With r2SCAN+rVV10 with PBEsol's Born charges and ε∞, we obtain for anatase TiO2 with 2 Bi for Ti and 1 O vacancy in 8 formula units (lowest arrangement found, stress-free, space group P-1, the ideal anatase cell's axes a ≤ b, single domain at 0 K and fixed strain) (remark: this method missed its lab check; the anatase cell is probably only metastable) an orientationally averaged static dielectric constant of 28.6, a static κ along the a axis of 23.4, a static permittivity in the b direction of 33.8 and a c-axis static dielectric constant of 28.4.
With LAK on r2SCAN geometries, we obtain for an O atom (bonded to 3 In at 2.08 to 2.13 Å) in InGaZnO$_{4}$ in a low-density amorphous state at 5.53 g/cm³ (no defects, quench #8) (remark: such values missed their lab check; a learned potential made the glass) an oxygen-17 quadrupolar coupling C_Q of 3.55 MHz.
Calculations on Al at a substitutional site (AlC) in cubic diamond (carbon) (charge +1, spin 1, about C3v symmetry, nucleus: C with 4 C at 1.53 to 1.55 Å, 2.35 Å from the atom with the most spin, mean of 9 alike) with DD-PBE0 on HSE06 geometries (remark: probably depends on the cell's size) yield an A$_{iso}$(¹³C) of 5.30 MHz, a ¹³C anisotropic hyperfine parameter b (A∥ = a + 2b) of 2.38 MHz and a spin density integrated over the atom's Voronoi cell of 0.033 electrons.
Calculations on In substituting for Ti in amorphous Ti$_{42}$C$_{17}$N$_{41}$ (average over sites) with RPBE on r2SCAN geometries (remark: not checked against measurements; a learned potential made the glass) yield a formation energy of the substitutional atom, bulk In and Ti references of 4.98 eV.